Calculated properties

The band of the Hf-O stretch of OH bonded to Hf and Zn (one mode per cell) at the reacting site after the step Hf-O-H* + ZnEt2 → Hf-O-ZnEt* + C2H6 (earlier: HfCl4 binds at O-H and loses Cl as HCl, then H2O replaces the grafted group's Cl with OH, releasing HCl (three times)) on α-cristobalite SiO₂(101) surface with 4.9 single silanol groups per nm² (1.6 nm² surface cell) was studied in r²SCAN+rVV10 (remark: such values missed their lab check in r2SCAN+rVV10; the product may have lower forms), where its harmonic vibrational frequency equals 578 cm-1 and its harmonic band position after H → D exchange equals 561 cm-1.